Computed values

Formula & Symmetry & Case & Functional & Result \\
\hline
Li2GeO3 & Cmc21 & (100) surface, 9.7 Å film & LAK & ionization potential (IP) 6.6 eV \\
PbMg5TeSSe4 & Cm & - & DFT-PBEsol & effective mass of electrons 0.44 mₑ \\
CaMgF4 & Cmmm & (010) surface, 10.7 Å slab & HSE06@PBE & calculated minimum direct band gap 7.852 eV \\
LiMnF3 & R-3 & Pb at the Li position, 1 of 8 replaced & DFT-r2SCAN & net magnetic moment of the simulation cell (spin only) 1 μB; largest local spin magnetic moment μ_spin 4.597 μB \\